Simulation summary

| Crystal | System | Method | Remark | Stable charge state at the VBM of GaN [e] | q(E$_{F}$ = E$_{CBM}$), GaN [e] |
|---|---|---|---|---|---|
| O vacancy near the SiO$_{2}$/GaN interface, polar faces of GaN | 1.2 Å into the amorphous SiO2 from interface 1, the Ga face, (0001), of GaN against SiO2 | TASK | one site in one model; shallow levels aren't counted | 2 | 0.00 |